DFT results

| compound | system | theory | remark | result |
|---|---|---|---|---|
| substitutional N on the O site in amorphous In-Ga-O (In:Ga = 1:1) | Fermi level at the conduction band edge, reference states ½N<sub>2</sub> and ½O<sub>2</sub>, oxygen site with original nearest neighbors Ga (1.83 Å) and In (2.09, 2.10 Å) | HISS | a learned potential made the glass; not checked against measurements, and a related check on crystals missed; one site in one model; includes a lasting rearrangement of the glass | energy of formation for charge state +1 7.46 eV |
| an interstitial O2 molecule in amorphous In-Ga oxide (In:Ga = 3:1) | at a site beside a void where it rests at charge 0 as a triplet O2 molecule, with O bonded to In at 2.64 Å, and O bonded to no metal, Fermi level at the conduction band minimum, against O2 gas | HISS | a learned potential made the glass; not checked against measurements, and a related check on crystals missed; without dispersion; one site in one model | energy of formation for charge state 0 1.67 eV; energy of formation for charge state -1 0.64 eV; energy of formation for charge state -2 0.08 eV |